At the r²SCAN with the coupling to phonons level, Ca2Zn2Si3 (No. 63) shows an electronic heat capacity coefficient calculated with r2SCAN, after any correction for spin-orbit interaction of 4.42 mJ/(mol K²).

According to harmonic phonons in HSE06 (as a correction to r²SCAN's), TiSn3O8 (Immm) has a HSE06-calculated single-axis √⟨u²⟩ of Ti at T = 298 K of 0.064 Å and a centroid of the Ti partial vibrational density of states (VDOS) in HSE06 of 291 1/cm.

According to DFT (r2SCAN), ScHf2Sb (No. 131) has a ρ(300 K) of 77 μΩ cm.

According to DFT (r2SCAN), Zn3Al2 (No. 166) has a magnetic moment of 0.0 μB/atom.

At the r²SCAN+rVV10 level, In2AlSb3 (No. 119) shows a mass per unit volume of 5.26 g/cm³, an energy relative to competing phases of 8 meV/atom and a cohesive energy (E_coh) of 3.11 eV atom⁻¹.

At the hybrid DFT (HSE06) level, Sr3Ir(CN)3 (No. 176) shows a calculated minimum direct band gap of 1.95 eV.

At the DFT (r2SCAN) level, ZnPtO3 (No. 161) shows a magnetic moment of 0.0 μB/atom.

At the hybrid DFT (HSE06) level, AgMg2GaTe4 (No. 82) shows a calculated E_gap of 1.9 eV.